Task: estimate the r²SCAN+rVV10 result for Hf<sub>4</sub>Ge<sub>2</sub>Si<sub>4</sub>SbTe in Amm2.
Answer: calculated bandgap energy 0.00 eV

Q: What does DFT-r2SCAN give for AgLaSe in Pnma?
A: The volumetric mass density is 6.69 g/cm3, the decomposition energy (negative if stable) is 254 meV/atom, the crystal binding energy relative to isolated atoms is 4.36 eV/atom and the total density of states (TDOS) at E<sub>F</sub> is 0.03 per eV per atom.

Task: estimate the r²SCAN+rVV10 result for Ca<sub>3</sub>GeSe<sub>3</sub>S in I-4.
Answer: shear modulus of elasticity 32 GPa and modulus of elasticity in tension 80 GPa

Q: What does DFT-r2SCAN give for a (10-2) slab of Mg<sub>3</sub>Y<sub>4</sub>Si<sub>2</sub> in P2/m?
A: The work function Φ is 3.04 eV.

Task: estimate the r²SCAN+rVV10 result for a (0001) slab of GaRhMg<sub>2</sub> in P6<sub>3</sub>/mmc.
Answer: γ<sub>surf</sub> 0.98 J m⁻²

Task: estimate the DFT-HSE06 result for alpha-Ge<sub>3</sub>N<sub>4</sub>.
Answer: calculated bandgap energy 3.83 eV

Q: What does r²SCAN+rVV10 give for IrBiS<sub>3</sub> in Pnma?
A: The mean surface energy of the equilibrium morphology is 0.73 J m⁻², the Wulff area fraction of the main facet family is 37 %, the Wulff shape flatness is 1.52, the elongation of the Wulff shape is 1.12, the sphericity of the equilibrium crystal shape is 0.86 and the energy of formation of a 5 nm nanocrystal is -0.365 eV/atom.

Q: What does r²SCAN+rVV10 give for RuNiTe<sub>4</sub> in P2<sub>1</sub>/c?
A: The ΔE<sub>f</sub> is -0.28 eV/atom.

Q: What does DFT-r2SCAN give for Cs3Ca2F7 in I4/mmm?
A: The ΔE<sub>f</sub> is -3.60 eV/atom.

Q: What does r²SCAN+rVV10 give for Be<sub>2</sub>Hg<sub>16</sub>GdLiSe<sub>20</sub> in P-4?
A: The calculated bandgap energy is 0.28 eV.

Task: estimate the DFT-r2SCAN result for CeSe6Tb3 in #146.
Answer: bulk modulus B 61 GPa

Task: estimate the HSE06 with spin-orbit coupling where it matters, at 300 K result for Al<sub>4</sub>SrO<sub>7</sub> in P6<sub>3</sub>/m.
Answer: conduction-band DOS effective mass from HSE06 0.46 m_0

Task: estimate the r²SCAN+D4 result for MoTeSe in P-3m1.
Answer: calculated minimum direct band gap 1.30 eV

Task: estimate the DFT-r2SCAN result for Ta6Au3N2 in P63/mcm.
Answer: ΔE<sub>f</sub> -0.50 eV/atom

Task: estimate the DFT-r2SCAN result for Al<sub>2</sub>Ga<sub>3</sub>Sc in P-3m1.
Answer: shear modulus of elasticity 33 GPa and modulus of elasticity in tension 87 GPa

Q: What does a learned potential, on a structure that the potential relaxed and DFT didn't give for Ba2Sc3Ge4 in Pnma?
A: The V<sub>MLIP</sub> (MLIP-relaxed geometry, not DFT-relaxed) is 24.97 Å³/atom, the MLIP formation energy (MLIP-relaxed structure, no DFT relaxation) is -0.712 eV/atom and the machine-learned force field energy above the hull of competing phases (MLFF-optimised geometry, not optimised by DFT) is 82 meV/atom.